Calculated properties

cobalt sulfoantimonide (CoSbS) (Pca2₁)
functional: r2SCAN+rVV10
formation energy: -0.38 eV per atom

NaNi2GeO6 (Cmcm)
functional: r2SCAN+rVV10
remark: the magnetic order is undecided
net magnetic moment: 0.00 μB per atom

SiPO₃N (R3)
functional: r2SCAN
electronic permittivity by r2SCAN: 2.04

Cs2BrCl (P4/mmm)
functional: r2SCAN+rVV10
net magnetic moment: 0.00 μB per atom

IrRaF₆ (R3̄)
functional: r2SCAN
calculated least direct gap: 0.62 eV

In2ClF (P21/m)
functional: r2SCAN+rVV10
volume: 24.4 Å³ per atom

FeCsGeO₄ (P321)
functional: r2SCAN+U
density: 4.26 g/cm³
energy above competing phases: 71 meV/atom

TcAl₄ZnS₈ (R3̄m)
functional: r2SCAN+rVV10
calculated band gap: 0.00 eV